At the DFT (r2SCAN) level, CaIr2SiGe [I4mm] shows a crystal density of 10.10 g/cm^3, an avg. NN distance rNN of 2.546 Å, a unit-cell parameter a of 4.120 Å, a unit-cell parameter c of 10.17 Å and an avg. NN distance at the Ir site (4 neighbors) of 2.419 Å.
At the revTPSS level, Mo2P3 [P-6m2] (ε_biax = +2.25% in the (0001) plane) shows a V/N of 15.8 Å3/atom.
At the DFT (PBEsol) level, SnPtO4 [I4_1md] (remark: without LO-TO splitting) shows a highest-frequency Γ mode without LO–TO splitting of 767 cm-1.
At the HSE06+D3 level, SiBr3 [R-3] (under an applied pressure of 3 GPa) shows a relative volume change of -22.42 %.
According to DFT (PBEsol), Co2PtNi [I4/mmm] (ε_biax = -3% in the (100) plane) has a lowest Γ-point phonon frequency excluding acoustic modes (imaginary reported as negative) of 162.9 cm-1.
At the r2SCAN+rVV10+SOC level, LaAu5F8 [I-4m2] (keeping the LaAg5F8 lattice) shows a calculated Eg (direct) of 0.697 eV.
According to PET-OMAD-S (machine-learned potential), CdZn3Se4 [R3m] (+2.4% biaxial strain in the (11-20) plane) has an elastic strain energy of 8.877 meV per atom and an avg. in-plane stress (+ = tension) of 2.464 GPa.
At the rVV10 level, SnS2 [R-3m] shows a relative energy (octahedral 1T polymorph taken as zero) of 0.60 meV per atom.